1. Bi2SSe2 (Pnma), (010) face, 8.1 Å film: r2SCAN E_vac − E_CBM 4.0 eV
2. ZrNCl, ultrathin sheet: HSEsol E_vac − E_CBM 4.4 eV
3. YGaF6 (Fm-3m), (001) face, 4.1 Å film: r2SCAN E_vac − E_CBM 3.4 eV
4. In2AlNP2 (Imm2), (010) face, 7.9 Å film: r2SCAN+D3(BJ) E_vac − E_CBM 4.1 eV